Simulation summary

Within ωB97M-V//ωB97X-D3(BJ), the dissociation of W(CO)₄(NH₃)⁺ into W(CO)₃(NH₃)⁺ and CO in the gas phase (remark: not checked against measurements; far from the other functionals) is found to have a dissociation energy at 0 K of 1.60 eV.
Within ωB97M-V//ωB97X-D3(BJ), the unimolecular decomposition AlOBr⁻ → Br⁻ + AlO in vacuum (remark: not checked against measurements) is found to have a dissociation energy at 0 K of 2.09 eV.
the gas-phase dissociation BH3(CO)⁻ → BH2(CO)⁻ + H was studied in ωB97M-V//ωB97X-D3(BJ) (remark: not checked against measurements), where its dissociation energy at 0 K equals 2.29 eV.
the gas-phase dissociation FeBr(CO)2⁻ → Fe(CO)2 + Br⁻ was studied in ωB97M-V//ωB97X-D3(BJ) (remark: not checked against measurements; the double hybrid and the other functionals disagree; unsure, as CCSD(T) disagrees; spin-contaminated), where its dissociation energy at 0 K equals 2.28 eV.
Within ωB97M-V//ωB97X-D3(BJ), the gas-phase dissociation WCl3Br⁻ → WCl2Br + Cl⁻ (remark: not checked against measurements) is found to have a dissociation energy at 0 K of 2.58 eV.
the gas-phase dissociation MoCpCl(CO)⁻ → MoCl(CO)⁻ + Cp was studied in ωB97M-V//ωB97X-D3(BJ) (remark: not checked against measurements), where its dissociation energy at 0 K equals 3.94 eV.
the gas-phase dissociation TiCl4(PH3)⁻ → TiCl3(PH3)⁻ + Cl was studied in ωB97M-V//ωB97X-D3(BJ) (remark: not checked against measurements; far from the other functionals), where its dissociation energy at 0 K equals 4.09 eV.
the unimolecular decomposition TeF₄⁻ → F⁻ + TeF₃ in vacuum was studied in ωB97M-V//ωB97X-D3(BJ) (remark: not checked against measurements), where its dissociation energy at 0 K equals 3.07 eV.
the gas-phase dissociation Zr(allyl)Cl3⁺ → ZrCl3 + allyl⁺ was studied in ωB97M-V//ωB97X-D3(BJ) (remark: not checked against measurements), where its dissociation energy at 0 K equals 2.26 eV.
Within ωB97M-V//ωB97X-D3(BJ), OH⁺ formation by elimination of neutral BCl from gas-phase BCl(OH)⁺ (remark: not checked against measurements) is found to have a dissociation energy at 0 K of 10.58 eV.
Within ωB97M-V//ωB97X-D3(BJ), the gas-phase dissociation HfF2(NMe2)⁺ → HfF(NMe2) + F⁺ (remark: not checked against measurements) is found to have a dissociation energy at 0 K of 17.31 eV.
Within ωB97M-V//ωB97X-D3(BJ), the gas-phase dissociation CF3CH2CHF2⁻ (rearranged) → CHF2CH2⁻ (as loosely held pieces) + CF3 (parent molecule: 1,1,1,3,3-pentafluoropropane) (remark: not checked against measurements; the ion is at best metastable) is found to have a dissociation energy at 0 K of 1.99 eV.
Within ωB97M-V//ωB97X-D3(BJ), Cl atom loss from gas-phase LaCl₃⁻ to give LaCl₂⁻ (remark: not checked against measurements) is found to have a dissociation energy at 0 K of 5.46 eV.
Within ωB97M-V//ωB97X-D3(BJ), Cl atom loss from gas-phase GeCl₃Br⁻ to give GeCl₂Br⁻ (remark: not checked against measurements) is found to have a dissociation energy at 0 K of 1.92 eV.
Within ωB97M-V//ωB97X-D3(BJ), the gas-phase reaction In(OH)₂⁻ → In(OH) + OH⁻ (remark: not checked against measurements) is found to have a dissociation energy at 0 K of 2.41 eV.
Cl atom loss from gas-phase ICl₃⁻ to give ICl₂⁻ was studied in ωB97M-V//ωB97X-D3(BJ) (remark: not checked against measurements), where its dissociation energy at 0 K equals 0.85 eV.